DFT results

PBEsol run on Sc3NbN4 (space group #221) (remark: without LO-TO splitting) finished: ω_max(Γ) = 537 cm-1
PBE run on TbCoGa (space group #62) finished: a = 6.742 angstrom, b = 4.144 angstrom, length of lattice vector c = 7.635 angstrom
PBE run on δ-niobium nitride, 12 GPa (remark: without LO-TO splitting) finished: ω_max(Γ) = 421 cm-1
HSEsol run on ordered Hf0.25Ti0.75O2 (space group #21), biaxial ε_∥ = +3%, (100) plane finished: calculated lowest direct bandgap = 3.736 eV
PET-OMAD-S (machine-learned potential) run on TaP (space group I41md) finished: lowest optical-branch frequency at the BZ center (negative for an imaginary mode) = 134.4 cm-1
MACE-MPA-0 (machine-learned potential) run on MnCo3 (space group #187) finished: lowest optical-branch frequency at the BZ center (negative for an imaginary mode) = 98.24 cm-1
PBE+D3(BJ) run on WPI (space group #187), 1 GPa finished: electronic DOS in a window of about ±0.2 eV centered on the Fermi energy = 0.525 states/eV per atom
PBEsol run on Zr2Au2In (space group #127), lattice fixed to that of Zr2Ni2In finished: electronic DOS in a window of about ±0.2 eV centered on the Fermi energy = 0.502 states/eV per atom